Computed values

[transition-state theory on optB88-vdW//r²SCAN+rVV10] non-crystalline SiO2 with 4.1 surface OH groups per square nanometer, trimethylindium adsorbed, in-plane cell area 1.45 nm², pressure of the gas 10 Pa (remark: not checked against measurements; one patch of a glass that a learned potential made; the slab has a lower form): log10 of the fractional coverage of physisorbed or chemisorbed intact molecules in equilibrium with the gas at 250 °C, not counting reactions = -6.9